gas-phase dissociative ionization e⁻ + La(SiMe3)Cl2 → LaCl2 + SiMe3⁺ + 2 e⁻
functional: ωB97M-V//ωB97X-D3(BJ)
remark: not checked against measurements
reaction threshold energy from thermochemistry at 0 K: 8.51 eV

gas-phase ion-pair formation e⁻ + IrCp(N2) → Ir(N2)⁺ + Cp⁻ + e⁻
functional: CCSD(T)//ωB97X-D3(BJ)
remark: not checked against measurements
reaction threshold energy from thermochemistry at 0 K: 10.06 eV

gas-phase dissociative ionization e⁻ + SiF2(NMe2) → SiF2 + NMe2⁺ (rearranged) + 2 e⁻
functional: CCSD(T)//ωB97X-D3(BJ)
remark: not checked against measurements
reaction threshold energy from thermochemistry at 0 K: 7.79 eV

gas-phase ion-pair formation e⁻ + PdCpF → PdCp⁺ + F⁻ + e⁻
functional: CCSD(T)//ωB97X-D3(BJ)
remark: not checked against measurements; a ground state's spin is unsure
reaction threshold energy from thermochemistry at 0 K: 7.39 eV

gas-phase dissociative electron attachment e⁻ + Pt(vtms)(CO)2 → Pt(CO)2⁻ + SiMe3(vinyl), vtms: vinyltrimethylsilane
functional: B2GP-PLYP-D3(BJ)//ωB97X-D3(BJ)
remark: not checked against measurements
reaction threshold energy from thermochemistry at 0 K: 0.52 eV

gas-phase dissociative electron attachment e⁻ + TiH(NHMe)3 → TiH(NHMe)2⁻ + NHMe
functional: CCSD(T)//ωB97X-D3(BJ)
remark: not checked against measurements; a large triples correction
reaction threshold energy from thermochemistry at 0 K: 3.74 eV

the gas-phase dissociative ionization e⁻ + YPhCl2 → YPhCl + Cl⁺ + 2 e⁻
functional: CCSD(T)//ωB97X-D3(BJ)
remark: not checked against measurements
reaction threshold energy from thermochemistry at 0 K: 18.25 eV

the gas-phase dissociative electron attachment e⁻ + WF5(NiPr2) → WF4(NiPr2) + F⁻
functional: r2SCAN-D4//ωB97X-D3(BJ)
remark: not checked against measurements
reaction threshold energy from thermochemistry at 0 K: 1.50 eV

gas-phase dissociative electron attachment e⁻ + Zr(NHtBu)(OMe)3 → Zr(NHtBu)(OMe)2 + OCH3⁻
functional: B2GP-PLYP-D3(BJ)//ωB97X-D3(BJ)
remark: not checked against measurements
reaction threshold energy from thermochemistry at 0 K: 3.44 eV

gas-phase dissociative ionization e⁻ + Mo(CO)5(py) → Mo(CO)4(py) + CO⁺ + 2 e⁻, py: pyridine
functional: PBE0-D3(BJ)//ωB97X-D3(BJ)
remark: not checked against measurements
reaction threshold energy from thermochemistry at 0 K: 15.61 eV

gas-phase dissociative electron attachment e⁻ + BMe2(Me-amd) → BMe(Me-amd)⁻ + CH3, Me-amd: N,N'-dimethylacetamidinato
functional: PBE0-D3(BJ)//ωB97X-D3(BJ)
remark: not checked against measurements
reaction threshold energy from thermochemistry at 0 K: 3.36 eV

the gas-phase dissociative ionization e⁻ + CoH(iPr-amd) → Co(iPr-amd) + H⁺ + 2 e⁻, iPr-amd: N,N'-diisopropylacetamidinato
functional: B2GP-PLYP-D3(BJ)//ωB97X-D3(BJ)
remark: not checked against measurements; spin-contaminated; an electronic state is unsure
reaction threshold energy from thermochemistry at 0 K: 17.00 eV

the gas-phase dissociative electron attachment e⁻ + Co(CO)2(NO)(NCMe) → Co(CO)2(NCMe) + NO⁻, NCMe: acetonitrile
functional: r2SCAN-D4//ωB97X-D3(BJ)
remark: not checked against measurements
reaction threshold energy from thermochemistry at 0 K: 1.88 eV

gas-phase dissociative electron attachment e⁻ + AlCl2(hmds) → AlCl(hmds) + Cl⁻, hmds: bis(trimethylsilyl)amido
functional: ωB97M-V//ωB97X-D3(BJ)
remark: not checked against measurements
reaction threshold energy from thermochemistry at 0 K: 1.66 eV

gas-phase dissociative ionization e⁻ + Sb(SMe)3 → Sb(SMe)2 + SMe⁺ (rearranged) + 2 e⁻
functional: r2SCAN-D4//ωB97X-D3(BJ)
remark: not checked against measurements
reaction threshold energy from thermochemistry at 0 K: 10.33 eV

gas-phase dissociative ionization e⁻ + InH2(SMe) → InH2 + SMe⁺ (rearranged) + 2 e⁻
functional: PBE0-D3(BJ)//ωB97X-D3(BJ)
remark: not checked against measurements
reaction threshold energy from thermochemistry at 0 K: 11.05 eV